DFT results

1. Au6CuAl2 (001) [Fmmm, No. 69], thickness t = 12.4 Å: r2SCAN (remark: doubtful) mean density of states in a window of roughly ±0.2 eV centred on EF 0.312 states/eV per atom
2. La8PtAu2 (110) [C2/m, No. 12], thickness t = 10.0 Å: HSE12s mean density of states in a window of roughly ±0.2 eV centred on EF 1.146 states/eV per atom
3. U2Pt2In [P42/mnm], (100) surface, 3.7 Å film: PBEsol mean density of states in a window of roughly ±0.2 eV centred on EF 2.637 states/eV per atom, spin polarization near the Fermi level 54.59 %, highest spin moment of any atom 1.973 Bohr magnetons
4. Co2Ni3As2, (010) thin film, ~11 Å thick, indexed on the ordered crystal's axes, outermost Co replaced by Fe: HSE06 mean density of states in a window of roughly ±0.2 eV centred on EF 0.299 states/eV per atom, spin polarization near the Fermi level 10.97 %, highest spin moment of any atom 3.148 Bohr magnetons
5. La6In2N (111) [Fm-3m, No. 225], thickness t = 17.5 Å: HSE06 mean density of states in a window of roughly ±0.2 eV centred on EF 0.668 states/eV per atom
6. Co3Ni (100) [Pmmn, No. 59], thickness t = 4.0 Å: HSE06 (remark: doubtful: the cells may be in different spin or electronic states, so their differences needn't come from the stated change) mean density of states in a window of roughly ±0.2 eV centred on EF 0.238 states/eV per atom, spin polarization near the Fermi level -5.04 %, highest spin moment of any atom 2.135 Bohr magnetons
7. ScNb2B6 (10-10) [P6/mmm, No. 191], thickness t = 18.6 Å: r2SCAN mean density of states in a window of roughly ±0.2 eV centred on EF 0.206 states/eV per atom
8. ScVB4 [P6/mmm], (11-20) surface, 4.5 Å film: r2SCAN mean density of states in a window of roughly ±0.2 eV centred on EF 0.614 states/eV per atom
9. TaSe2 [Cmce, No. 64], isolated sheet, 1 layer thick: rVV10 mean density of states in a window of roughly ±0.2 eV centred on EF 0.858 states/eV per atom
10. Ca4La2As3O2 (101) [I4/mmm, No. 139], thickness t = 4.4 Å: r2SCAN mean density of states in a window of roughly ±0.2 eV centred on EF 0.667 states/eV per atom
11. Ti2CoNi2Si4 [P3m1, No. 156]: PBEsol mean density of states in a window of roughly ±0.2 eV centred on EF 0.319 states/eV per atom, G_VRH 72.44 GPa, modulus of elasticity (Hill average) 190.8 GPa, elastic stiffness coefficient c11 285.8 GPa, elastic stiffness coefficient c12 112.9 GPa, elastic stiffness coefficient c13 123.0 GPa
12. Ti3SiC [Pnma], (001) surface, 5.9 Å film: r2SCAN+D3(BJ)-ATM mean density of states in a window of roughly ±0.2 eV centred on EF 0.946 states/eV per atom
13. Nb, (111) thin film, thickness of about 11 Å, with substitution of the outermost Nb by W: r2SCAN mean density of states in a window of roughly ±0.2 eV centred on EF 1.163 states/eV per atom
14. Sr4Ag (001) [I4/m, No. 87], thickness t = 4.0 Å: rev-vdW-DF2 (remark: doubtful) mean density of states in a window of roughly ±0.2 eV centred on EF 0.681 states/eV per atom
15. Au2AgZn [P4/mmm], (110) surface, 10.4 Å film: rVV10 (remark: doubtful) mean density of states in a window of roughly ±0.2 eV centred on EF 0.230 states/eV per atom
16. MgHfSb [P4/nmm], (001) surface, 22.0 Å film: r2SCAN+SOC mean density of states in a window of roughly ±0.2 eV centred on EF 0.334 states/eV per atom
17. IrPtGe4, (110) film, about 8 Å thick, with Pd for the outermost Ir: r2SCAN mean density of states in a window of roughly ±0.2 eV centred on EF 0.370 states/eV per atom
18. Sc5ZrSb6 (010) [C2/m, No. 12], thickness t = 18.4 Å: N12 mean density of states in a window of roughly ±0.2 eV centred on EF 0.369 states/eV per atom
19. Co2AuSn4 (0001) [R-3m, No. 166], thickness t = 9.0 Å: r2SCAN mean density of states in a window of roughly ±0.2 eV centred on EF 0.493 states/eV per atom
20. Ru2Co3, (100) thin film, ~11 Å thick ({211} of the parent cubic lattice), outermost Ru replaced by Ag: r2SCAN mean density of states in a window of roughly ±0.2 eV centred on EF 1.023 states/eV per atom, spin polarization near the Fermi level -26.89 %, highest spin moment of any atom 1.984 Bohr magnetons
21. ScZrRh2 (110) [Fm-3m, No. 225], thickness t = 9.1 Å: HSE06 mean density of states in a window of roughly ±0.2 eV centred on EF 0.387 states/eV per atom
22. Zr6C2N [P42/mnm], (110) surface, 7.7 Å film: HISS mean density of states in a window of roughly ±0.2 eV centred on EF 0.635 states/eV per atom
23. Ti3CuZn2 (110) [P4/mmm, No. 123], thickness t = 7.8 Å: r2SCAN+D3(BJ) mean density of states in a window of roughly ±0.2 eV centred on EF 1.199 states/eV per atom
24. ordered Sr0.5Ca0.5Ag (110) [P4/mmm, No. 123], thickness t = 10.6 Å: r2SCAN+D3(BJ)-ATM mean density of states in a window of roughly ±0.2 eV centred on EF 0.719 states/eV per atom
25. Mg3RhCu2In3, (10-10) thin film, ~13 Å thick, indexed on the ordered crystal's axes, outermost In replaced by Cd: PBEsol mean density of states in a window of roughly ±0.2 eV centred on EF 0.434 states/eV per atom
26. RbWCl6 [R-3m, No. 166]: MS-PBEl mean density of states in a window of roughly ±0.2 eV centred on EF 1.365 states/eV per atom
27. Ni2Cu7 (10-10) [P-31m, No. 162], thickness t = 11.2 Å: r2SCAN+rVV10 mean density of states in a window of roughly ±0.2 eV centred on EF 0.636 states/eV per atom
28. La3PtTe2 (100) [I4/mmm, No. 139], thickness t = 4.5 Å: r2SCAN (remark: doubtful) mean density of states in a window of roughly ±0.2 eV centred on EF 1.265 states/eV per atom
29. Ag4Cu (110) [Pmmm, No. 47], thickness t = 4.5 Å: r2SCAN (remark: doubtful) mean density of states in a window of roughly ±0.2 eV centred on EF 0.351 states/eV per atom
30. V8Au (110) [I4/mmm, No. 139], thickness t = 6.3 Å: HSE06 mean density of states in a window of roughly ±0.2 eV centred on EF 0.832 states/eV per atom
31. PdAgSn2, (11-20) film, about 10 Å thick, with Ga for the outermost Sn: PBEsol mean density of states in a window of roughly ±0.2 eV centred on EF 0.469 states/eV per atom
32. CaYTeSe (11-20) [R3m, No. 160], thickness t = 8.4 Å: MVS mean density of states in a window of roughly ±0.2 eV centred on EF 0.530 states/eV per atom